Computed values

tetragonal BiCa5Ir2 (space group I4/mcm, no. 140) was studied in DFT-r2SCAN, where its intensity reflection coefficient at 450 nm equals 42 %, its intensity reflection coefficient at 550 nm equals 36 %, its intensity reflection coefficient at 633 nm equals 39 % and its intensity reflection coefficient at 650 nm equals 39 %.
Hf2AuC (space group Cmcm) was studied in DFT-r2SCAN, where its intensity reflection coefficient at 450 nm equals 43 %, its intensity reflection coefficient at 550 nm equals 49 %, its intensity reflection coefficient at 633 nm equals 45 % and its intensity reflection coefficient at 650 nm equals 45 %.
IrNb$_{6}$Ti$_{12}$ (space group R$\bar{3}$) was studied in DFT-r2SCAN, where its intensity reflection coefficient at 450 nm equals 60 %, its intensity reflection coefficient at 550 nm equals 62 %, its intensity reflection coefficient at 633 nm equals 64 % and its intensity reflection coefficient at 650 nm equals 65 %.
Within DFT-r2SCAN, Hf4AuC2Bi (space group P-6m2) is found to have an intensity reflection coefficient at 450 nm of 40 %, an intensity reflection coefficient at 550 nm of 55 %, an intensity reflection coefficient at 633 nm of 55 % and an intensity reflection coefficient at 650 nm of 55 %.
Within DFT-r2SCAN, Sn$_{7}$AuHf$_{10}$ (space group P$\bar{3}$1m) is found to have an intensity reflection coefficient at 450 nm of 46 %, an intensity reflection coefficient at 550 nm of 46 %, an intensity reflection coefficient at 633 nm of 49 % and an intensity reflection coefficient at 650 nm of 50 %.
Within DFT-r2SCAN, CdEr$_{2}$Ge$_{2}$ (space group P4/mbm) is found to have an intensity reflection coefficient at 450 nm of 50 %, an intensity reflection coefficient at 550 nm of 49 %, an intensity reflection coefficient at 633 nm of 47 % and an intensity reflection coefficient at 650 nm of 46 %.
Within DFT-r2SCAN, hexagonal AgInPd3Sr (space group P-6m2, no. 187) is found to have an intensity reflection coefficient at 450 nm of 57 %, an intensity reflection coefficient at 550 nm of 62 %, an intensity reflection coefficient at 633 nm of 60 % and an intensity reflection coefficient at 650 nm of 59 %.
Within DFT-r2SCAN, Al$_{4}$AgSr (space group Cmcm) is found to have an intensity reflection coefficient at 450 nm of 68 %, an intensity reflection coefficient at 550 nm of 68 %, an intensity reflection coefficient at 633 nm of 69 % and an intensity reflection coefficient at 650 nm of 69 %.
Within DFT-r2SCAN, TmB2C2 (space group P4/mbm) is found to have an intensity reflection coefficient at 450 nm of 21 %, an intensity reflection coefficient at 550 nm of 27 %, an intensity reflection coefficient at 633 nm of 47 % and an intensity reflection coefficient at 650 nm of 47 %.
Within DFT-r2SCAN, ZrCu$_{3}$Se$_{4}$ (space group P$\bar{4}$3m) is found to have an intensity reflection coefficient at 450 nm of 26 %, an intensity reflection coefficient at 550 nm of 18 %, an intensity reflection coefficient at 633 nm of 17 % and an intensity reflection coefficient at 650 nm of 17 %.
Sn$_{2}$Pt$_{3}$PdLa$_{2}$ (space group P3m1) was studied in DFT-r2SCAN, where its intensity reflection coefficient at 450 nm equals 38 %, its intensity reflection coefficient at 550 nm equals 35 %, its intensity reflection coefficient at 633 nm equals 43 % and its intensity reflection coefficient at 650 nm equals 46 %.
Within DFT-r2SCAN, Tl$_{3}$Y$_{5}$ (space group P6$_{3}$/mcm) is found to have an intensity reflection coefficient at 450 nm of 42 %, an intensity reflection coefficient at 550 nm of 49 %, an intensity reflection coefficient at 633 nm of 54 % and an intensity reflection coefficient at 650 nm of 52 %.
Within DFT-r2SCAN, Al$_{3}$NiTi$_{2}$ (space group P6$_{3}$/mmc) is found to have an intensity reflection coefficient at 450 nm of 49 %, an intensity reflection coefficient at 550 nm of 54 %, an intensity reflection coefficient at 633 nm of 56 % and an intensity reflection coefficient at 650 nm of 57 %.
Within DFT-r2SCAN, Zn$_{3}$CuPd$_{4}$ (space group I4/mmm) is found to have an intensity reflection coefficient at 450 nm of 52 %, an intensity reflection coefficient at 550 nm of 55 %, an intensity reflection coefficient at 633 nm of 60 % and an intensity reflection coefficient at 650 nm of 61 %.
Ga$_{4}$Au$_{2}$Ca$_{3}$ (space group C2/m) was studied in DFT-r2SCAN, where its intensity reflection coefficient at 450 nm equals 60 %, its intensity reflection coefficient at 550 nm equals 65 %, its intensity reflection coefficient at 633 nm equals 61 % and its intensity reflection coefficient at 650 nm equals 61 %.
ZnAg$_{2}$Cs$_{3}$F$_{9}$ (space group P4/mmm) was studied in DFT-r2SCAN, where its intensity reflection coefficient at 450 nm equals 1 %, its intensity reflection coefficient at 550 nm equals 3 %, its intensity reflection coefficient at 633 nm equals 24 % and its intensity reflection coefficient at 650 nm equals 33 %.
Ga$_{3}$Au$_{5}$Ca$_{2}$ (space group P$\bar{4}$m2) was studied in DFT-r2SCAN, where its intensity reflection coefficient at 450 nm equals 54 %, its intensity reflection coefficient at 550 nm equals 61 %, its intensity reflection coefficient at 633 nm equals 58 % and its intensity reflection coefficient at 650 nm equals 60 %.
Within DFT-r2SCAN, NiMgY (space group P$\bar{6}$2m) is found to have an intensity reflection coefficient at 450 nm of 58 %, an intensity reflection coefficient at 550 nm of 63 %, an intensity reflection coefficient at 633 nm of 61 % and an intensity reflection coefficient at 650 nm of 61 %.
La$_{7}$Sr (space group Fm$\bar{3}$m) was studied in DFT-r2SCAN, where its intensity reflection coefficient at 450 nm equals 72 %, its intensity reflection coefficient at 550 nm equals 69 %, its intensity reflection coefficient at 633 nm equals 67 % and its intensity reflection coefficient at 650 nm equals 68 %.
Within DFT-r2SCAN, Pd$_{7}$Hf (space group I4/mmm) is found to have an intensity reflection coefficient at 450 nm of 58 %, an intensity reflection coefficient at 550 nm of 63 %, an intensity reflection coefficient at 633 nm of 61 % and an intensity reflection coefficient at 650 nm of 61 %.
Within DFT-r2SCAN, Zn$_{2}$Sr$_{3}$Ge$_{3}$ (space group Cmcm) is found to have an intensity reflection coefficient at 450 nm of 58 %, an intensity reflection coefficient at 550 nm of 51 %, an intensity reflection coefficient at 633 nm of 51 % and an intensity reflection coefficient at 650 nm of 51 %.
Sn$_{2}$Ca$_{7}$GeN$_{2}$ (space group Cmmm) was studied in DFT-r2SCAN, where its intensity reflection coefficient at 450 nm equals 41 %, its intensity reflection coefficient at 550 nm equals 39 %, its intensity reflection coefficient at 633 nm equals 38 % and its intensity reflection coefficient at 650 nm equals 37 %.
ZnIrNi$_{6}$ (space group P4/mmm) was studied in DFT-r2SCAN, where its intensity reflection coefficient at 450 nm equals 63 %, its intensity reflection coefficient at 550 nm equals 68 %, its intensity reflection coefficient at 633 nm equals 69 % and its intensity reflection coefficient at 650 nm equals 69 %.
Within DFT-r2SCAN, Al$_{2}$Cu$_{5}$Sc (space group P4/mmm) is found to have an intensity reflection coefficient at 450 nm of 48 %, an intensity reflection coefficient at 550 nm of 51 %, an intensity reflection coefficient at 633 nm of 56 % and an intensity reflection coefficient at 650 nm of 59 %.
In$_{2}$ZnPd$_{3}$Zr$_{3}$ (space group Amm2) was studied in DFT-r2SCAN, where its intensity reflection coefficient at 450 nm equals 51 %, its intensity reflection coefficient at 550 nm equals 57 %, its intensity reflection coefficient at 633 nm equals 56 % and its intensity reflection coefficient at 650 nm equals 56 %.
Bi$_{4}$RhNiLa$_{2}$ (space group P$\bar{4}$m2) was studied in r2SCAN+rVV10, where its intensity reflection coefficient at 450 nm equals 41 %, its intensity reflection coefficient at 550 nm equals 49 %, its intensity reflection coefficient at 633 nm equals 52 % and its intensity reflection coefficient at 650 nm equals 53 %.
Within DFT-r2SCAN, Zr3GaC2 (space group P63/mmc) is found to have an intensity reflection coefficient at 450 nm of 44 %, an intensity reflection coefficient at 550 nm of 49 %, an intensity reflection coefficient at 633 nm of 48 % and an intensity reflection coefficient at 650 nm of 48 %.
Within DFT-r2SCAN, Mg$_{5}$Y$_{6}$Ge (space group Cmmm) is found to have an intensity reflection coefficient at 450 nm of 54 %, an intensity reflection coefficient at 550 nm of 52 %, an intensity reflection coefficient at 633 nm of 56 % and an intensity reflection coefficient at 650 nm of 57 %.
In$_{3}$Zr$_{12}$Sc (space group P4/mmm) was studied in DFT-r2SCAN, where its intensity reflection coefficient at 450 nm equals 53 %, its intensity reflection coefficient at 550 nm equals 56 %, its intensity reflection coefficient at 633 nm equals 60 % and its intensity reflection coefficient at 650 nm equals 60 %.
Within DFT-r2SCAN, SrIrIn2 (space group Cmcm) is found to have an intensity reflection coefficient at 450 nm of 46 %, an intensity reflection coefficient at 550 nm of 47 %, an intensity reflection coefficient at 633 nm of 55 % and an intensity reflection coefficient at 650 nm of 55 %.
ZnAgLaCa (space group F$\bar{4}$3m) was studied in DFT-r2SCAN, where its intensity reflection coefficient at 450 nm equals 40 %, its intensity reflection coefficient at 550 nm equals 59 %, its intensity reflection coefficient at 633 nm equals 52 % and its intensity reflection coefficient at 650 nm equals 52 %.
Within DFT-r2SCAN, Zr4PdZn3 (space group P4/mmm) is found to have an intensity reflection coefficient at 450 nm of 49 %, an intensity reflection coefficient at 550 nm of 57 %, an intensity reflection coefficient at 633 nm of 55 % and an intensity reflection coefficient at 650 nm of 55 %.